Calculated properties

Within r²SCAN shifted to the HSE06 gap with spin–orbit coupling, Pb5S2Br6 in C2/m, monoclinic is found to have a calculated onset above band gap of 0.33 eV, an onset of direct absorption at 10 per μm of 3.10 eV, a direct absorption at 589 nm of 0.00 per μm and an efficiency of an ideal solar cell 0.5 μm thick by direct absorption of 12.6 %.